Calculated properties

gas-phase dissociation Si(O)MeCl → SiMeCl + O by CCSD(T)//ωB97X-D3(BJ) (remark: not checked against measurements) => bond dissociation energy at 0 K 6.11 eV
the gas-phase dissociation Si(nBu)Cl3 → SiCl3 + nBu by B2GP-PLYP-D3(BJ)//ωB97X-D3(BJ) (remark: not checked against measurements) => bond dissociation energy at 0 K 3.86 eV
gas-phase dissociation RuCpCl → RuCl + Cp by ωB97M-V//ωB97X-D3(BJ) (remark: not checked against measurements; unsure, as CCSD(T) disagrees) => bond dissociation energy at 0 K 4.23 eV
the gas-phase dissociation Sn(OtBu)2 → Sn(OtBu) + OtBu by B2GP-PLYP-D3(BJ)//ωB97X-D3(BJ) (remark: not checked against measurements) => bond dissociation energy at 0 K 3.68 eV
the gas-phase dissociation SnEt3 → SnEt2 + C2H5 by B2GP-PLYP-D3(BJ)//ωB97X-D3(BJ) (remark: not checked against measurements) => bond dissociation energy at 0 K 1.47 eV
gas-phase dissociation IrCp(cod) → Ir(cod) + Cp, cod: 1,5-cyclooctadiene by PBE0-D3(BJ)//ωB97X-D3(BJ) (remark: not checked against measurements) => bond dissociation energy at 0 K 4.93 eV
gas-phase dissociation GaMe(OiPr) → Ga(OiPr) + CH3 by r2SCAN-D4//ωB97X-D3(BJ) (remark: not checked against measurements) => bond dissociation energy at 0 K 0.91 eV
gas-phase dissociation WEtF5 → WEtF4 + F by r2SCAN-D4//ωB97X-D3(BJ) (remark: not checked against measurements) => bond dissociation energy at 0 K 4.60 eV
the gas-phase dissociation CH2tBu → tBu + CH2, parent molecule: neopentyl radical by ωB97M-V//ωB97X-D3(BJ) (remark: not checked against measurements) => bond dissociation energy at 0 K 4.02 eV
reaction TaFCl₄(g) → TaCl₄(g) + F(g) by r2SCAN-D4//ωB97X-D3(BJ) (remark: not checked against measurements) => bond dissociation energy at 0 K 5.51 eV
the gas-phase dissociation Au(PMe3) → Au + PMe3 by ωB97M-V//ωB97X-D3(BJ) (remark: not checked against measurements) => bond dissociation energy at 0 K 1.23 eV
the gas-phase dissociation Ru(cod)(CO)3 → Ru(cod)(CO)2 + CO, cod: 1,5-cyclooctadiene by ωB97M-V//ωB97X-D3(BJ) (remark: not checked against measurements) => bond dissociation energy at 0 K 1.38 eV
reaction Te(SiH₃)Cl(g) → TeCl(g) + SiH₃(g) by ωB97M-V//ωB97X-D3(BJ) (remark: not checked against measurements) => bond dissociation energy at 0 K 2.52 eV
reaction TiCl₃(NC₄H₈)(g) → TiCl₃(g) + NC₄H₈(g), ligand: pyrrolidino by r2SCAN-D4//ωB97X-D3(BJ) (remark: not checked against measurements) => bond dissociation energy at 0 K 3.17 eV
gas-phase dissociation BF3(NCMe) → BF2(NCMe) + F, NCMe: acetonitrile by CCSD(T)//ωB97X-D3(BJ) (remark: not checked against measurements) => bond dissociation energy at 0 K 6.01 eV
reaction MoO₂(NH₂)₂(g) → MoO(NH₂)₂(g) + O(g) by r2SCAN-D4//ωB97X-D3(BJ) (remark: not checked against measurements; a ground state's spin is unsure) => bond dissociation energy at 0 K 7.12 eV
gas-phase dissociation WF6(NMe3) → WF5(NMe3) + F by ωB97M-V//ωB97X-D3(BJ) (remark: not checked against measurements) => bond dissociation energy at 0 K 3.66 eV
reaction SnH₂I₂(g) → SnHI₂(g) + H(g) by ωB97M-V//ωB97X-D3(BJ) (remark: not checked against measurements) => bond dissociation energy at 0 K 2.91 eV
reaction TiCl₃Br(g) → TiCl₃(g) + Br(g) by CCSD(T)//ωB97X-D3(BJ) (remark: not checked against measurements; some of this molecule's thresholds have a large triples correction) => bond dissociation energy at 0 K 3.30 eV
the gas-phase dissociation TaF5(thf) → TaF5 + THF, thf: tetrahydrofuran by B2GP-PLYP-D3(BJ)//ωB97X-D3(BJ) (remark: not checked against measurements) => bond dissociation energy at 0 K 1.40 eV
the gas-phase dissociation PO(OMe) → PO + OCH3 by ωB97M-V//ωB97X-D3(BJ) (remark: not checked against measurements) => bond dissociation energy at 0 K 4.32 eV
gas-phase dissociation SnMeCl2 → SnCl2 + CH3 by r2SCAN-D4//ωB97X-D3(BJ) (remark: not checked against measurements) => bond dissociation energy at 0 K 0.91 eV
gas-phase dissociation GaMe2(O2CH) → GaMe2 + O2CH by CCSD(T)//ωB97X-D3(BJ) (remark: not checked against measurements) => bond dissociation energy at 0 K 5.29 eV
the gas-phase dissociation InMeBr2 → InMeBr + Br by PBE0-D3(BJ)//ωB97X-D3(BJ) (remark: not checked against measurements) => bond dissociation energy at 0 K 3.39 eV
gas-phase dissociation ZnMe2(NHMe2) → ZnMe(NHMe2) + CH3 by PBE0-D3(BJ)//ωB97X-D3(BJ) (remark: not checked against measurements) => bond dissociation energy at 0 K 3.06 eV
reaction InClI(g) → InCl(g) + I(g) by CCSD(T)//ωB97X-D3(BJ) (remark: not checked against measurements) => bond dissociation energy at 0 K 0.73 eV
reaction NI₂(g) → NI(g) + I(g) by ωB97M-V//ωB97X-D3(BJ) (remark: not checked against measurements) => bond dissociation energy at 0 K 1.18 eV
gas-phase dissociation nPrCOOH → CH3CH2CH2CO2 + H, parent molecule: butyric acid by CCSD(T)//ωB97X-D3(BJ) (remark: not checked against measurements) => bond dissociation energy at 0 K 4.68 eV
the gas-phase dissociation CBrI → CI + Br by CCSD(T)//ωB97X-D3(BJ) (remark: not checked against measurements) => bond dissociation energy at 0 K 2.67 eV
reaction Ni(CO)₃(g) → Ni(CO)₂(g) + CO(g) by ωB97M-V//ωB97X-D3(BJ) (remark: not checked against measurements) => bond dissociation energy at 0 K 1.28 eV
reaction SnHBr(g) → SnH(g) + Br(g) by ωB97M-V//ωB97X-D3(BJ) (remark: not checked against measurements) => bond dissociation energy at 0 K 3.22 eV
reaction IrF₄(g) → IrF₃(g) + F(g) by ωB97M-V//ωB97X-D3(BJ) (remark: not checked against measurements) => bond dissociation energy at 0 K 3.76 eV